DFT results

DFT (r2SCAN) gives Ru2Ir3Zn (P4/mmm) an interband part of Im ε(ω) at a photon energy of 0.5 eV of 138, an interband part of Im ε(ω) at a photon energy of 0.75 eV of 112, an interband part of Im ε(ω) at a photon energy of 1 eV of 70, an interband part of Im ε(ω) at a photon energy of 1.25 eV of 57, an interband part of Im ε(ω) at a photon energy of 1.5 eV of 47 and an interband part of Im ε(ω) at a photon energy of 2 eV of 32.
DFT (r2SCAN) gives LaRu2Ga3 (Cmcm, #63) an interband part of Im ε(ω) at a photon energy of 3 eV of 9.1 and an interband part of Im ε(ω) at a photon energy of 5 eV of 8.9.